Computed values

a-Y₂O₃, substitutional Ta on the Y site by hybrid DFT (HSE06) (remark: this method missed its lab check; a learned potential made the glass) => standard deviation of the vertical 0 → +1 trap level above the valence band edge, taken over sites 0.25 eV